{"formula": "a free-standing (110) film of 8 cation layers cut from polar orthorhombic (Pca21) HfO2", "case": "polar axis c, with 1 × (O replaced by NH) on each face per 36 Å² cell", "xc": "r2SCAN+rVV10", "remark": "not checked against measurements", "effective coordination number (ECN) in cation layer 1 from the surface, top and bottom averaged": 5.3, "effective coordination number (ECN) in cation layer 2 from the surface, top and bottom averaged": 6.55, "effective coordination number (ECN) in cation layer 3 from the surface, top and bottom averaged": 6.9, "effective coordination number (ECN) in cation layer 4 from the surface, top and bottom averaged": 6.8}
{"formula": "a free-standing (100) film of 6 cation layers cut from monoclinic (P21/c) Hf0.5Zr0.5O2", "case": "Hf and Zr in alternate planes, at +3% biaxial strain, bare", "xc": "r2SCAN+rVV10", "remark": "not checked against measurements", "effective coordination number (ECN) in cation layer 1 from the surface, top and bottom averaged": 4.9, "effective coordination number (ECN) in cation layer 2 from the surface, top and bottom averaged": 6.5, "effective coordination number (ECN) in cation layer 3 from the surface, top and bottom averaged": 6.6}